Simulation summary

honeycomb layered Na<sub>3</sub>Co<sub>2</sub>SbO<sub>6</sub> by HSE06 => enthalpy of formation -1.65 eV/atom
Ta<sub>9</sub>O<sub>21</sub>(PO<sub>4</sub>) in I-4 by r²SCAN => enthalpy of formation -3.04 eV/atom
ZrCu5 in F-43m by r²SCAN => enthalpy of formation -0.14 eV/atom
Li2Ni3F8 in C2/m by r²SCAN => enthalpy of formation -2.50 eV/atom
Cs2Th3Te6 in C2/m by r2SCAN+rVV10 => enthalpy of formation -1.40 eV/atom
MnFeCoAl in F-43m by r²SCAN => enthalpy of formation -0.17 eV/atom
Ti5VFe4 in R-3m by r²SCAN => enthalpy of formation -0.16 eV/atom
Rb2Sn2S3 in P21/c by r2SCAN+rVV10 => enthalpy of formation -0.93 eV/atom
Ti3CrAl2 in P-3m1, no spin by r²SCAN => enthalpy of formation -0.28 eV/atom
CuZnGaTe<sub>3</sub> in Cm by r2SCAN+rVV10 => enthalpy of formation -0.38 eV/atom
SrPd3Bi2 in C2/m by r2SCAN+rVV10 => enthalpy of formation -0.55 eV/atom
CuGeAsSe in Pca2<sub>1</sub> by HSE06 => enthalpy of formation -0.22 eV/atom
NiV<sub>2</sub>O<sub>4</sub>(SeO<sub>3</sub>)<sub>2</sub> in P-1 by r2SCAN+U => enthalpy of formation -1.60 eV/atom
Sc<sub>2</sub>Cu<sub>3</sub>Al<sub>5</sub> in Cmc2<sub>1</sub> by r²SCAN => enthalpy of formation -0.43 eV/atom
Y<sub>2</sub>Pd<sub>2</sub>In in P4/mbm by r²SCAN => enthalpy of formation -0.92 eV/atom
RuGe<sub>2</sub> in C2/m by r²SCAN => enthalpy of formation -0.23 eV/atom